formula & case & method & remark & closest bonding distance of adsorbate O to surface Ni [Å] & shortest H-bond donated by the adsorbate (O–H···O, H···acceptor distance) [Å] & maximum change in C–O bond length upon adsorption [Å] & maximum change in O–H bond length upon adsorption [Å] \\
\hline
CH3CH2OH/NiO(100) (bare surface) & associative (non-dissociative) adsorption at 0.73 nm⁻² & r2SCAN+rVV10 & no Hubbard U & 2.10 & 2.03 & 0.017 & 0.015 \\